(001) La₂WN₄ surface (Fddd), film thickness 16.4 Å; HSE06; theoretical band gap: 2.14 eV
SrScSb (I4/mmm), neutral Sb-on-Sc antisite, 30-atom cell; r2SCAN+SOC; DOS within ~0.4 eV of EF: 0.728 states/eV per atom
Sc2Zr2BiAs (I4mm), neutral Bi vacancy, 30-atom cell; r2SCAN+SOC; DOS within ~0.4 eV of EF: 0.925 states/eV per atom
Ca₂Ag (I4/mmm); r²SCAN; enthalpy of formation: -0.20 eV atom⁻¹
Ca₂Rh₄InSb₃ (C222); optB88-vdW; DOS within ~0.4 eV of EF: 0.599 states/eV per atom
La2W2O9 (P-1), Lu substituting for W (6-fold site), 1 in 4; HSE06; lattice parameter a: 7.008 Å; b lattice parameter: 7.559 Å; c: 7.447 Å; average of the 6 shortest interatomic distances from the doping site: 2.173 Å; relative change in volume per atom: 3.679 %
CaLaSe₂ (P4/mmm), neutral point defect V(La), 32-atom supercell, elemental reference states; PET-OMat-S (machine-learned potential); ΔEf: 1.75 eV
Zr₃SiN (Cmcm), point defect In(Si), sublattice concentration 1/6; r2SCAN+SOC; DOS within ~0.4 eV of EF: 0.470 states/eV per atom
LaCrP₂O₈ (P3̄), neutral point defect Hᵢ, 36 atoms/cell; PBEsol; total spin moment ms of the cell: 10 μ_B; highest spin moment of any atom: 2.969 μ_B
(100) In₄GaAs₄Sb surface (Imm2), film thickness 8.6 Å; PBEsol; IP: 4.69 eV
Hf₂Ni₂GaBi (Fdd2), point defect As(Bi), sublattice concentration 1/4; PBEsol; lattice parameter a: 8.415 Å; b lattice parameter: 8.425 Å; c: 11.88 Å; average of the 4 shortest interatomic distances from the doping site: 2.517 Å; relative change in volume per atom: -2.420 %
Sc₃RuPt₂, (101̄0)-oriented slab, ~12 Å thick ({211} of the parent cubic lattice), outermost Pt replaced by Cu; PBEsol; average nearest-neighbor distance: 2.678 Å; z_max − z_min of the atomic positions: 10.37 Å; distance from a substituted site to the nearest host atom in the film: 2.574 Å
Y5IrZn4 (P4/mmm), neutral Ir-on-Zn antisite (14-fold site), 40-atom cell, from the pure elements; PET-OMAD-S (machine-learned potential); ΔEf: -0.99 eV
CsPH (P1), point defect K(Cs) (10-fold site), sublattice concentration 1/12; r²SCAN; substitution energy E_sub: 0.22 eV
Ba2SrAu6 (P-31m), neutral O interstitial, 27-atom cell, from the pure elements; HSE06 (remark: doubtful: it includes the strain energy of another functional's geometry); ΔEf: -1.83 eV
In₂AsSb (C2/m); PBEsol; enthalpy of formation: -0.02 eV atom⁻¹
HfZr3Se6Te2 (P3m1), Bi substituting for Se (site 2 of 6), 1 in 18; HSE06+D3(BJ); DOS within ~0.4 eV of EF: 0.157 states/eV per atom
YZrZn₂ (Fm3̄m); PBEsol (remark: without LO-TO splitting); highest optical phonon frequency at Γ: 192 cm^-1
IrNi₆Cu (P4/mmm), point defect Fe(Ni) (next to 4 Ir and 8 Ni), sublattice concentration 1/24; r²SCAN (remark: doubtful: it includes the strain energy of another functional's geometry); substitution energy E_sub: -0.26 eV
(001) Zr₂TiRh₃ surface (Immm), film thickness 21.9 Å; HSE06; E_vac − EF: 3.99 eV
Si₈Ge₃Sn₅ (P1), neutral point defect V(Ge) (next to 1 Si and 3 Sn), 32-atom supercell, elemental reference states; WC (remark: doubtful: it includes the strain energy of another functional's geometry); ΔEf: 1.46 eV
(100) YBiSe surface (P4/nmm), film thickness 8.4 Å; AM05; theoretical min. direct gap: 0.748 eV
Nb2Pt2Ag3Pd5 (Cm); HSEsol; theoretical band gap: 0.00 eV
Mg₄TiSiO₈ (C2/m), point defect Al(Si), sublattice concentration 1/4; DD-PBE0; total spin moment ms of the cell: 1 μ_B